{"formula": "Zr2FeSe2S2", "sg": "Cm", "case": "+1% biaxial strain in the (001) plane", "xc": "GGA-PBE", "longest distance from Fe to its first shell of neighbours [Å]": 2.489, "strain normal to the (001) plane [%]": -0.714}
{"formula": "W3MoS8", "sg": "P-6m2", "case": "+2.25% shear strain between [1-100] and [0001]", "xc": "PBE+D3(BJ)", "mean distance to the nearest neighbour [Å]": 2.404, "shortest distance from W to its first shell of neighbours [Å]": 2.406, "longest distance from W to its first shell of neighbours [Å]": 2.409}
{"formula": "VCo2Sn", "sg": "Fm-3m", "xc": "GGA-PBE", "formation energy [eV/atom]": -0.08}
{"formula": "Li2NbVF6", "sg": "R3", "case": "+3.38% shear strain between [0001] and [11-20]", "xc": "r²SCAN", "remark": "doubtful", "hole mass (harmonic mean over directions) [m_e]": 3.176}
{"formula": "Ba2TiPbO6", "sg": "Fm-3m", "xc": "r²SCAN", "calculated smallest direct gap [eV]": 2.077}
{"formula": "FeB-type HfSi", "sg": "Pnma", "case": "+2.4% biaxial strain in the (100) plane, other dimensions held", "xc": "PET-OMat-S (machine-learned potential)", "energy relative to the unstrained cell [meV/atom]": 20.71, "mean in-plane stress, positive in tension [GPa]": 7.631}
{"formula": "W2Se3Te", "sg": "Imm2", "xc": "PET-OMat-S+D3(BJ) (machine-learned potential)", "formation energy [eV/atom]": -0.42}
{"formula": "SnZnO2", "sg": "P4/nmm", "xc": "LDA", "lowest optical phonon at the zone centre (negative if imaginary) [cm⁻¹]": -37.39}